| Compound | Case | Functional | Remark | Stable charge state at the VBM of amorphous Si3N4 [e] | Stable charge state at the CBM of amorphous Si3N4 [e] |
|---|---|---|---|---|---|
| an O vacancy near the interface of SiO2 on Si3N4 (model 2) | 3.2 Å into the amorphous SiO2 from interface 1, at a site bonded to 2 Si | TASK | one site in one model; shallow levels aren't counted | 0.00 | -1 |